First-principles data

With PET-OMat-S (machine-learned potential), we obtain for monoclinic InIrY (space group C2/m) (remark: doubtful: it relaxed to a cell whose proportions differ from the given one's by over 8%) a compression modulus of 76 GPa.
Calculations on tetragonal Ir8Nb (space group I4/mmm) with GFN1-xTB (tight binding) yield a compression modulus of 202 GPa.
Calculations on CrCu3 (space group Pm-3m) with BEEF-vdW (remark: not the ground state) yield a compression modulus of 103 GPa.
Calculations on tetragonal Al5P2AsSb2 (space group I-4m2) with DFT (PBEsol) yield a compression modulus of 69 GPa.